{"formula": "H2 on Si-precovered (11.8 nm⁻²), Si-terminated TaSi2(10-12)", "case": "A = 1.53 nm²", "xc": "rev-vdW-DF2", "H–H bond distance in the adsorbate [Å]": 0.75}
{"formula": "silicon (Si)", "case": "native Si interstitial paired with a substitutional Bi dopant, net magnetization 0 μB (q = +1), 1 μB (q = 0), metastable geometry for q = +1", "xc": "r2SCAN", "remark": "it has rearranged away from the named sites", "configuration coordinate displacement ΔQ for the +1/0 transition [amu^½ Å]": 1.45, "largest atom displacement on changing charge state, +1/0 [Å]": 0.08}
{"formula": "amorphous In-Zn oxide (In:Zn = 1:5)", "case": "Zn atom (bonded to 5 O; 3.81 Å from the defect) at an O vacancy with one H 2.2 Å away (charge -1; as H on metal; the missing O was bonded to 4 Zn; the metals nearest to the vacant site are Zn at 1.6 Å, Zn at 1.6 Å, Zn at 1.9 Å, Zn at 2.3 Å and Zn at 3.4 Å)", "xc": "LAK on r2SCAN geometries", "remark": "such values missed their lab check; a learned potential made the glass; it may ionize in a larger cell; metals trap two of the electrons, and in HSE06 such forms are almost never as stable as charge +1; the sign means little, as η is near 1", "nuclear quadrupole coupling constant C_Q of ⁶⁷Zn [MHz]": -7.9}
{"formula": "zinc-blende AlAs", "sg": "F-43m", "case": "Li on Al's site", "xc": "DD-RSH-CAM", "(0/-) thermodynamic transition level above the valence band edge [eV]": 0.52, "(0/-) thermodynamic transition level below the conduction band edge [eV]": 1.71}
{"formula": "amorphous SiO2 with 4.1 F per nm²", "case": "etch step (*O)3SiF + HF(g) → (*O)2SiF2 + *OH (HF breaking the Si-O back bond), at the Si that starts bonded to F at 1.56, O at 1.61, O at 1.62 and O at 1.64 Å, whose 1.64 Å bond breaks, 1.45 nm² cell", "xc": "HSE06-D3(BJ)//r2SCAN+rVV10 with a CCSD(T) cluster correction", "remark": "r2SCAN+rVV10 missed its lab check on barriers; one patch of a glass that a learned potential made; one site of one small amorphous model; the surface is metastable, as it has a lower form", "activation barrier relative to the adsorbed reactants [eV]": 1.40, "saddle-point energy relative to the separated-reactant asymptote [eV]": 1.16, "activation energy of the reverse reaction [eV]": 2.34, "overall energy barrier (largest rise from any state to a later one) [eV]": 1.40}
{"formula": "glassy In2O3", "case": "In atom (bonded to 6 O; 3.75 Å from the defect) at an O vacancy holding two H (charge +2; as one H on metal and a hydroxyl; the missing O was bonded to 4 In; nearest metals In at 2.1 Å, In at 2.1 Å, In at 2.4 Å, In at 2.6 Å and In at 3.5 Å)", "xc": "LAK on r2SCAN geometries", "remark": "such values missed their lab check, which had only other elements; a learned potential made the glass", "¹¹⁵In quadrupolar coupling constant C_Q [MHz]": -307}
{"formula": "cubic platinum (Pt)", "sg": "No. 225", "case": "cobalt impurity atom on the (111) facet, unreconstructed vicinal (332) surface, close-packed B-type steps (triangular microfacet), terrace width 12.8 Å, Co adatom in an fcc hollow site on the terrace, one per 8.3 Å of step length", "xc": "PBEsol", "Co magnetic moment [Bohr magnetons]": 2.1}
{"formula": "unsupported 6-cation-layer (001) slab cleaved from ferroelectric o-ZrO2 (Pca21)", "case": "c as the polar axis, per 1×2 cell of area 53 Å²: 2 Ga replacing Zr in the innermost layers, 1 O missing, negative surface decorated with 2 H⁺ and positive surface with as many OH⁻", "xc": "LDA on r2SCAN+rVV10 geometries", "remark": "not checked against measurements; the doped film is only metastable; includes a rearrangement of a face", "ΔE_sol per Ga, β-Ga2O3 → m-ZrO2 [eV per Ga]": 0.831}
{"formula": "the reaction Si3H8* → SiH3SiH2* + SiH3* on Si-terminated CoSi2(111) precovered with 3.4 (EtCp) per nm²", "case": "1.49 nm² cell", "xc": "harmonic transition-state theory on rev-vdW-DF2", "remark": "this method missed its lab check on clean surfaces' barriers; the layer has a lower arrangement that the search missed; only an estimate, as no saddle converged", "log10(k_1/s⁻¹), forward step, T = 200 °C": -18.5, "log10(k_1/s⁻¹), forward step, T = 300 °C": -12.8, "log10(k_1/s⁻¹), forward step, T = 400 °C": -8.9, "log10 of the reactive sticking probability at 300 °C, assuming no blocking by the layer": -25.7}
{"formula": "added chlorine atom in amorphous Ta50Si20N30", "case": "in one cell, at the most stable site, with nearby atoms Ta 2.54, Ta 2.60, N 2.72, Ta 2.77, Ta 2.87, N 2.88, Ta 2.88, N 2.92 Å away, without zero-point energy", "xc": "PBEsol on rescaled r2SCAN geometries", "remark": "not checked against measurements; a site's energy may be too low, if the glass itself settled; a most stable site has a host atom moved to another place, and a lower one may have been missed; a learned potential made the glass", "absorption energy per atom at the most stable site relative to Cl2 gas [eV]": -0.09}
{"formula": "zinc-blende-structure ZnS(110), clean", "case": "etch step *SH + *SH → *S + H2S(g) (H2S forming from SH and a neighbouring SH; once the site has reacted with 2 HCl), cell area 1.22 nm²", "xc": "r2SCAN+rVV10", "remark": "the path doesn't form the gaseous product; the saddle covers only a later part of the step", "q_Bader(H, reacting atom) at the TS [e]": 0.24}
{"formula": "4H-SiC:Pb (P63mc, [Pb] = 1.3×10²¹ cm⁻³, 2.78% of C sites)", "case": "periodic array of neutral dopants, site beside 4 Si (hexagonal), at the undoped r2SCAN lattice, a competing form, moved to the site beside 4 Si (quasi-cubic), site symmetry 3m", "xc": "r2SCAN", "remark": "not checked against measurements", "energy referenced to the most stable defect geometry with local symmetry 3m [eV]": 0.06, "avg. NN bond length at the Pb atom [Å]": 2.293, "d_min(Pb–NN) [Å]": 2.292, "largest first-shell Pb–neighbor separation [Å]": 2.293, "magnitude of the Pb off-centring from the lattice site [Å]": 0.07}
{"formula": "In-Ga-Zn oxide (amorphous, 3:1:1 metal atomic ratio)", "case": "O atom (bonded to 3 In; 2.84 Å from the defect) at an O vacancy with one H 2.9 Å away (charge -1; as H on metal; the missing O was bonded to 2 In, 1 Ga and 1 Zn; the metals nearest to the vacant site are In at 1.4 Å, Ga at 1.7 Å, In at 2.5 Å, Zn at 2.5 Å and In at 3.6 Å)", "xc": "r2SCAN", "remark": "not checked against measurements; a learned potential made the glass; metals trap two of the electrons, and in HSE06 such forms are almost never as stable as charge +1; without the cell's charged background, about 0.2 eV higher per unit of positive charge; with the core hole its sign may differ", "initial-state O 1s binding energy relative to the average for oxygen in the defect-free film [eV]": -0.06, "initial-state O 1s core-level binding energy shift relative to the same atom in the defect-free structure [eV]": 0.18}
{"formula": "O-vacancy defect near the interface between Al2SiO5 and GaN(0001)", "case": "depth 2.5 Å in a-Al2SiO5 from interface 2 (N-face GaN (000-1) against Al2SiO5), site coordinated by 1 Al and 1 Si", "xc": "r2SCAN", "remark": "one site in one model; shallow levels aren't counted; a nearby site is lower; a lower state of another sort isn't counted; a lower structure may be missing", "energetically favoured charge state with E_F at the top of the GaN valence band [e]": 2, "favored charge state under n-type-limit conditions, E_F = E_C of GaN [e]": 0.00}
{"formula": "pristine molybdenum (110) substrate", "case": "Co atom (in C11H10Co2O5; bonded to 4 C and Co, and to 2 Mo of the surface) of the adsorbed product of the step CCTBA → CO* + C11H10Co2O5* (CCTBA dissociates at its Co-C bond), surface coverage 0.89 nm⁻²", "xc": "PBEsol ΔSCF on r2SCAN+rVV10 geometries", "remark": "its lab check passed, but had no case like this; its calibration, in a metal, may not carry over; the product may have lower forms; less sure for a transition metal in a compound", "Co 2p3/2 binding energy (referenced to the Fermi level, calibrated to one measured line) [eV]": 779.02}
{"formula": "gas-phase reaction RuCl4 + HCOOH → Ru(HCOO)Cl3 + HCl", "xc": "CCSD(T)//ωB97X-D3(BJ)", "remark": "the same calculation in ωB97M-V missed its lab check on activation energies; a ground state's spin is unsure; its basis overbinds saddles with such heavy atoms, so the barrier is probably too low", "ΔH‡(298 K) relative to separated reactants on the singlet surface [kJ/mol]": 37.9}